Within r2SCAN, Ta$_{4}$CoP (P4/mcc, #124) is found to have an interband contribution to ε$_{2}$ at 3 eV of 22 and an interband contribution to ε$_{2}$ at 5 eV of 13.
Within r2SCAN, VWP2 (P-3m1) is found to have an interband contribution to ε$_{2}$ at 3 eV of 18 and an interband contribution to ε$_{2}$ at 5 eV of 11.
Within r2SCAN, TiSb (P213) is found to have an interband contribution to ε$_{2}$ at 0.5 eV of 30, an interband contribution to ε$_{2}$ at 0.75 eV of 24, an interband contribution to ε$_{2}$ at 1 eV of 25, an interband contribution to ε$_{2}$ at 1.25 eV of 25, an interband contribution to ε$_{2}$ at 1.5 eV of 23 and an interband contribution to ε$_{2}$ at 2 eV of 19.
Sr$_{3}$Ag$_{2}$Au (Cmmm, #65) was studied in r2SCAN, where its interband contribution to ε$_{2}$ at 0.5 eV equals 13, its interband contribution to ε$_{2}$ at 0.75 eV equals 3.6, its interband contribution to ε$_{2}$ at 1 eV equals 2.8, its interband contribution to ε$_{2}$ at 1.25 eV equals 3.2, its interband contribution to ε$_{2}$ at 1.5 eV equals 4.2 and its interband contribution to ε$_{2}$ at 2 eV equals 7.7.
Within r2SCAN, WTcIr2 (Cmcm) is found to have an interband contribution to ε$_{2}$ at 0.5 eV of 60, an interband contribution to ε$_{2}$ at 0.75 eV of 42, an interband contribution to ε$_{2}$ at 1 eV of 41, an interband contribution to ε$_{2}$ at 1.25 eV of 29, an interband contribution to ε$_{2}$ at 1.5 eV of 23 and an interband contribution to ε$_{2}$ at 2 eV of 30.
LaRhCu$_{4}$ (Cmmm, #65) was studied in r2SCAN, where its interband contribution to ε$_{2}$ at 3 eV equals 11 and its interband contribution to ε$_{2}$ at 5 eV equals 6.2.
Within r2SCAN+rVV10, Ta2IrTe6 (C2/m) is found to have an interband contribution to ε$_{2}$ at 0.5 eV of 53, an interband contribution to ε$_{2}$ at 0.75 eV of 31, an interband contribution to ε$_{2}$ at 1 eV of 20, an interband contribution to ε$_{2}$ at 1.25 eV of 14, an interband contribution to ε$_{2}$ at 1.5 eV of 11 and an interband contribution to ε$_{2}$ at 2 eV of 6.9.
Within r2SCAN, Ti$_{2}$SbS (R3m, #160) is found to have an interband contribution to ε$_{2}$ at 0.5 eV of 33, an interband contribution to ε$_{2}$ at 0.75 eV of 25, an interband contribution to ε$_{2}$ at 1 eV of 31, an interband contribution to ε$_{2}$ at 1.25 eV of 27, an interband contribution to ε$_{2}$ at 1.5 eV of 25 and an interband contribution to ε$_{2}$ at 2 eV of 21.
Within r2SCAN, Mn$_{6}$CoRu (Cmmm, #65) is found to have an interband contribution to ε$_{2}$ at 3 eV of 20 and an interband contribution to ε$_{2}$ at 5 eV of 7.5.
Mo$_{2}$Ni$_{9}$Zn (P4/mmm, #123) was studied in r2SCAN, where its interband contribution to ε$_{2}$ at 3 eV equals 20 and its interband contribution to ε$_{2}$ at 5 eV equals 6.7.
Sn3Se (Pmm2) was studied in r2SCAN+rVV10, where its interband contribution to ε$_{2}$ at 0.5 eV equals 58, its interband contribution to ε$_{2}$ at 0.75 eV equals 39, its interband contribution to ε$_{2}$ at 1 eV equals 26, its interband contribution to ε$_{2}$ at 1.25 eV equals 27, its interband contribution to ε$_{2}$ at 1.5 eV equals 25 and its interband contribution to ε$_{2}$ at 2 eV equals 27.
Within r2SCAN, Dy2NiSn6 (Cmmm) is found to have an interband contribution to ε$_{2}$ at 0.5 eV of 52, an interband contribution to ε$_{2}$ at 0.75 eV of 48, an interband contribution to ε$_{2}$ at 1 eV of 33, an interband contribution to ε$_{2}$ at 1.25 eV of 29, an interband contribution to ε$_{2}$ at 1.5 eV of 31 and an interband contribution to ε$_{2}$ at 2 eV of 23.
HfTiV$_{4}$ (F$\bar{4}$3m, #216) was studied in r2SCAN, where its interband contribution to ε$_{2}$ at 0.5 eV equals 91, its interband contribution to ε$_{2}$ at 0.75 eV equals 48, its interband contribution to ε$_{2}$ at 1 eV equals 39, its interband contribution to ε$_{2}$ at 1.25 eV equals 35, its interband contribution to ε$_{2}$ at 1.5 eV equals 32 and its interband contribution to ε$_{2}$ at 2 eV equals 33.
RhIrIn$_{2}$ (Pmmm, #47) was studied in r2SCAN, where its interband contribution to ε$_{2}$ at 3 eV equals 11 and its interband contribution to ε$_{2}$ at 5 eV equals 6.7.
Within r2SCAN, CoNi$_{2}$Ir (Pmm2, #25) is found to have an interband contribution to ε$_{2}$ at 0.5 eV of 82, an interband contribution to ε$_{2}$ at 0.75 eV of 53, an interband contribution to ε$_{2}$ at 1 eV of 51, an interband contribution to ε$_{2}$ at 1.25 eV of 48, an interband contribution to ε$_{2}$ at 1.5 eV of 48 and an interband contribution to ε$_{2}$ at 2 eV of 37.
Within r2SCAN, Sc$_{3}$AsS$_{2}$ (P$\bar{3}$m1, #164) is found to have an interband contribution to ε$_{2}$ at 0.5 eV of 23, an interband contribution to ε$_{2}$ at 0.75 eV of 6.0, an interband contribution to ε$_{2}$ at 1 eV of 2.9, an interband contribution to ε$_{2}$ at 1.25 eV of 1.9, an interband contribution to ε$_{2}$ at 1.5 eV of 1.8 and an interband contribution to ε$_{2}$ at 2 eV of 3.5.
Within r2SCAN+rVV10, AgInBi$_{2}$ (P4/mmm, #123) is found to have an interband contribution to ε$_{2}$ at 0.5 eV of 79, an interband contribution to ε$_{2}$ at 0.75 eV of 59, an interband contribution to ε$_{2}$ at 1 eV of 42, an interband contribution to ε$_{2}$ at 1.25 eV of 46, an interband contribution to ε$_{2}$ at 1.5 eV of 28 and an interband contribution to ε$_{2}$ at 2 eV of 29.
Within r2SCAN, ScZrPd6 (P4/mmm) is found to have an interband contribution to ε$_{2}$ at 3 eV of 17 and an interband contribution to ε$_{2}$ at 5 eV of 8.0.
SrMg2Ir (Cmcm) was studied in r2SCAN, where its interband contribution to ε$_{2}$ at 3 eV equals 10 and its interband contribution to ε$_{2}$ at 5 eV equals 3.1.
Within r2SCAN, HfTaFe$_{2}$ (P4/mmm, #123) is found to have an interband contribution to ε$_{2}$ at 0.5 eV of 53, an interband contribution to ε$_{2}$ at 0.75 eV of 28, an interband contribution to ε$_{2}$ at 1 eV of 29, an interband contribution to ε$_{2}$ at 1.25 eV of 24, an interband contribution to ε$_{2}$ at 1.5 eV of 24 and an interband contribution to ε$_{2}$ at 2 eV of 25.
Ta$_{10}$Ge$_{6}$B (P$\bar{3}$1m, #162) was studied in r2SCAN, where its interband contribution to ε$_{2}$ at 0.5 eV equals 70, its interband contribution to ε$_{2}$ at 0.75 eV equals 53, its interband contribution to ε$_{2}$ at 1 eV equals 38, its interband contribution to ε$_{2}$ at 1.25 eV equals 33, its interband contribution to ε$_{2}$ at 1.5 eV equals 27 and its interband contribution to ε$_{2}$ at 2 eV equals 25.
Within r2SCAN, ScSbSe (P4/nmm, #129) is found to have an interband contribution to ε$_{2}$ at 3 eV of 6.9 and an interband contribution to ε$_{2}$ at 5 eV of 8.6.
SrRh$_{2}$Al$_{10}$ (Cmcm, #63) was studied in r2SCAN, where its interband contribution to ε$_{2}$ at 3 eV equals 19 and its interband contribution to ε$_{2}$ at 5 eV equals 8.0.
Within r2SCAN, La$_{2}$Zn$_{7}$Sn (P$\bar{4}$m2, #115) is found to have an interband contribution to ε$_{2}$ at 3 eV of 13 and an interband contribution to ε$_{2}$ at 5 eV of 7.5.